Calculated properties

compound & space group & case & functional & remark & result \\
\hline
AlFe6GaGe4 & Immm & - & PBEsol & - & net magnetization 0.7 Bohr magnetons per atom \\
Ag2BeO4Pb & I-4 & - & MACE-MPA-0 (machine-learned potential) & - & min. optical phonon freq. at Γ (imag. as negative) 50.13 1/cm \\
D022-GaMn3 & I4/mmm & -2% [001] uniaxial strain & PBEsol & without LO-TO splitting & ω_max(Γ) 281 1/cm \\
PdSb3Zr2 & P-4m2 & under biaxial strain of +3% in the (001) plane, other dimensions fixed & r2SCAN & without LO-TO splitting & ω_max(Γ) 169 1/cm \\